formula & space group & system & functional & result & experiment \\
\hline
B11 TiAg & P4/nmm & In substituting for Ti, 1 in 16 & DFT-r2SCAN & a 2.897 Å; unit-cell edge length c 8.223 Å; average of the 12 shortest interatomic distances from the doping site 2.902 Å; ΔV$_{atom}$/V$_{atom}$ 0.712 % & - \\
chalcopyrite CuGaS$_2$ & - & cadmium dopant on a gallium site (CdGa), site fraction 1/8 & DFT-r2SCAN & a 5.324 Å; unit-cell edge length c 10.67 Å; average of the 4 shortest interatomic distances from the doping site 2.489 Å; ΔV$_{atom}$/V$_{atom}$ 1.728 % & - \\
Lu2ZnO4 & C2/m & Al substituting for Zn, 1 in 4 & DFT-HSE06 & a 13.10 Å; unit cell dimension b 3.529 Å; unit-cell edge length c 9.467 Å; average of the 2 shortest interatomic distances from the doping site 1.747 Å; ΔV$_{atom}$/V$_{atom}$ 0.150 % & - \\
tetragonal YCo$_2$SiP & #107 & sulfur dopant on a phosphorus site (SP), site fraction 1/5 & DFT-PBEsol & a 3.804 Å; unit-cell edge length c 9.477 Å; average of the 5 shortest interatomic distances from the doping site 2.260 Å; ΔV$_{atom}$/V$_{atom}$ 0.206 % & - \\
rhombohedral Te$_4$O$_9$ & #148 & - & r²SCAN+rVV10 & a 9.327 Å; unit-cell edge length c 14.46 Å & a = 9.32, c = 14.486 Å (single crystal, X-ray diffraction) \\
tetragonal perovskite SrHfO$_3$ & - & vanadium dopant on a strontium site, site fraction 1/8 & DFT-r2SCAN & a 5.717 Å; unit-cell edge length c 8.207 Å; ΔV$_{atom}$/V$_{atom}$ -1.926 % & - \\
orthorhombic Ag$_2$GeSiTe$_4$ & #42 & - & DFT-r2SCAN & a 8.272 Å; unit cell dimension b 9.856 Å; unit-cell edge length c 12.08 Å & - \\
hexagonal Y$_2$LuScO$_6$ & #187 & - & DFT-r2SCAN & a 3.612 Å; unit-cell edge length c 12.45 Å & - \\